We ran transition-state theory on rev-vdW-DF2//r2SCAN+rVV10 on tetrakis(dimethylamido)hafnium adsorbed on a full inhibitor layer of octylphosphonic acid (bound by OctPO3H2 + OH* → PC8H18O3* + H2O; 4.1 per nm²), less one molecule per cell, on a-SiO2 (4.1 OH/nm²) (A = 1.45 nm², P = 10 Pa) (remark: not checked against measurements; one patch of a glass that a learned potential made; the reference layer relaxed to a lower form; the slab has a lower form; with estimated vibrations) and found that its log10 of the equilibrium fractional coverage by the intact molecule, ignoring reactions (250 °C) is -9.2.